Calculations on RbSi3As3 [Pmn2_1] with HSE06 yield a computed VBM–CBM gap of 1.44 eV.
With r2SCAN+U, we obtain for PbV3O6(PO4) [P2_1/c] a computed direct gap Eg^dir of 1.78 eV.
With r2SCAN+rVV10, we obtain for Na2CdSe2 [P2_12_12_1] a magnetization M of 0.00 μB per atom.
Calculations on NaFe5O8 [R-3m] with r2SCAN+U yield a volume of 10.8 Å^3/atom.